Simulation summary

CdHg2SSe2 [Cmc2_1], (100) surface, 19.2 Å thin film / BLYP / CBM depth below vacuum: 4.8 eV
PdF4 [Cmce], sheet, 3 layers / HISS (remark: doubtful) / CBM depth below vacuum: 10.0 eV